Simulation summary

| Crystal | Symmetry | Case | Theory | Result |
|---|---|---|---|---|
| PbSi3CGe3 | Amm2 | +1.5% biaxial strain in the (010) plane | TPSS | density of states within about 0.2 eV of the Fermi energy 0.267 states/eV per atom |
| GeSn10C | P3m1 | - | PET-OMat-S (machine-learned potential) | volume per atom 32.2 Å³ per atom |